Computed values

According to HSE06, a neutral Sc vacancy in Y2ScCu3 (space group P4/mmm) (24-atom cell) has a density of states within about 0.4 eV of the Fermi energy of 0.598 states/eV per atom.